Simulation summary

compound & space group & system & theory & max. long-lived d moment (PM state) [μB] & maximum short-time (τ = 0) d-shell moment [μB] & mass enhancement m*/m \\
\hline
tetragonal CaNiSb$_{2}$ (100) surface & #129 & thickness t = 6.5 Å & PBEsol+DMFT & 0.098 & 0.978 & 1.195 \\